Sr2HgGe [Fm-3m]; DFT (LDA); minimum optical phonon frequency ω_min at the Γ point (imaginary modes negative): 60.36 cm⁻¹
beta-Bi2Ti4O11, +0.5% strain applied along the [010] axis; DFT-r2SCAN; minimum optical phonon frequency ω_min at the Γ point (imaginary modes negative): -55.86 cm⁻¹
ScGe2InSeS4 [Cm]; MACE-MPA-0 (machine-learned potential); minimum optical phonon frequency ω_min at the Γ point (imaginary modes negative): -105.8 cm⁻¹
YCo2P2 [I4/mmm], under biaxial strain of -0.8% in the (100) plane; DFT-HSE06; minimum optical phonon frequency ω_min at the Γ point (imaginary modes negative): 176.6 cm⁻¹
OsCu5 [Cmmm]; DFT-r2SCAN; minimum optical phonon frequency ω_min at the Γ point (imaginary modes negative): 127.8 cm⁻¹
Ag2GaBO4 [I-4], under biaxial strain of +0.75% in the (001) plane; DFT-r2SCAN; minimum optical phonon frequency ω_min at the Γ point (imaginary modes negative): 64.60 cm⁻¹
Ca3AgSn2 [P4/mmm]; SevenNet-l3i5 (machine-learned potential); minimum optical phonon frequency ω_min at the Γ point (imaginary modes negative): 45.84 cm⁻¹
SrMgZn2 [R-3m], on the lattice of SrMgCu2; DFT-r2SCAN; minimum optical phonon frequency ω_min at the Γ point (imaginary modes negative): 93.72 cm⁻¹; ab-plane electron-phonon resistivity at 300 K: 13.85 μΩ cm; phonon-limited resistivity along the c axis at 300 K: 36.09 μΩ cm; electron-phonon coupling parameter: 0.452; mean free path l_e of conduction electrons at 300 K: 7.579 nm
MgCd2Zn2Te5 [Imm2]; DFT-r2SCAN; minimum optical phonon frequency ω_min at the Γ point (imaginary modes negative): 31.33 cm⁻¹; average κ_L at 300 K: 5.070 W m-1 K-1; κ_l,avg (300 K, no isotope scattering): 5.190 W m-1 K-1
HfZrGa2 [Amm2]; PET-OMAD-S (machine-learned potential); minimum optical phonon frequency ω_min at the Γ point (imaginary modes negative): 94.47 cm⁻¹
Mg3GeO [Pm-3m]; DFT-HSE06; minimum optical phonon frequency ω_min at the Γ point (imaginary modes negative): 159.2 cm⁻¹
Co2FeAl [P4/mmm]; DFT-HSE06; minimum optical phonon frequency ω_min at the Γ point (imaginary modes negative): 188.0 cm⁻¹